DFT results

CaH₂ (Fm3̄m)
functional: PET-OMAD-S (machine-learned potential)
Poisson's ratio (Hill average): 0.211
longitudinal speed of sound in a polycrystal: 7.018 km/s
transverse speed of sound in a polycrystal: 4.247 km/s
elastic Debye temperature: 598.4 K

IrPTe (P213)
functional: DFT (PBEsol)
Poisson's ratio (Hill average): 0.245
longitudinal speed of sound in a polycrystal: 5.457 km/s
transverse speed of sound in a polycrystal: 3.171 km/s
elastic Debye temperature: 398.1 K

PdNiInSn (F-43m)
functional: DFT (PBEsol)
Poisson's ratio (Hill average): 0.415
longitudinal speed of sound in a polycrystal: 3.995 km/s
transverse speed of sound in a polycrystal: 1.521 km/s
elastic Debye temperature: 201.8 K

W₆RuCo (Pm3̄)
functional: DFT (PBEsol)
Poisson's ratio (Hill average): 0.310
longitudinal speed of sound in a polycrystal: 5.320 km/s
transverse speed of sound in a polycrystal: 2.794 km/s
elastic Debye temperature: 378.5 K

MoAgCu₂ (Pmm2)
functional: DFT (PBEsol)
Poisson's ratio (Hill average): 0.398
longitudinal speed of sound in a polycrystal: 4.773 km/s
transverse speed of sound in a polycrystal: 1.964 km/s
elastic Debye temperature: 275.5 K

RuTe2 (Pa-3)
functional: DFT-LDA
Poisson's ratio (Hill average): 0.252
longitudinal speed of sound in a polycrystal: 5.191 km/s
transverse speed of sound in a polycrystal: 2.989 km/s
elastic Debye temperature: 356.3 K

BeMg₃S₄ (P4̄3m)
functional: DFT (PBEsol)
Poisson's ratio (Hill average): 0.336
longitudinal speed of sound in a polycrystal: 6.760 km/s
transverse speed of sound in a polycrystal: 3.358 km/s
elastic Debye temperature: 412.0 K

Ga₂Ge₂O₇ (Fd3̄m)
functional: MACE-MPA-0 (machine-learned potential)
Poisson's ratio (Hill average): 0.383
longitudinal speed of sound in a polycrystal: 6.291 km/s
transverse speed of sound in a polycrystal: 2.744 km/s
elastic Debye temperature: 429.2 K

Mn₂FeIn (P4/mmm)
functional: HSE06 hybrid DFT
remark: doubtful
Poisson's ratio (Hill average): 0.247
longitudinal speed of sound in a polycrystal: 4.658 km/s
transverse speed of sound in a polycrystal: 2.700 km/s
elastic Debye temperature: 347.0 K

Sc₆In₂O (Fm3̄m)
functional: r2SCAN meta-GGA
Poisson's ratio (Hill average): 0.276
longitudinal speed of sound in a polycrystal: 5.417 km/s
transverse speed of sound in a polycrystal: 3.014 km/s
elastic Debye temperature: 367.1 K

Ca2NF (Fd-3m)
functional: PET-MAD-S 1.6 (machine-learned potential)
Poisson's ratio (Hill average): 0.214
longitudinal speed of sound in a polycrystal: 6.830 km/s
transverse speed of sound in a polycrystal: 4.122 km/s
elastic Debye temperature: 545.4 K

K₂TiTaO₆ (Fm3̄m)
functional: HSE06 hybrid DFT
Poisson's ratio (Hill average): 0.246
longitudinal speed of sound in a polycrystal: 7.862 km/s
transverse speed of sound in a polycrystal: 4.561 km/s
elastic Debye temperature: 652.0 K